crystal	symmetry	theory	remark	YSc2In3Te6–YSc2In3S6 mixing energy (C2/m endmembers as reference) [meV/atom]
monoclinic In3Sc2YTe4S2	C2	r2SCAN+SOC	doubtful: the cell and its end members may not have kept one structure	8.950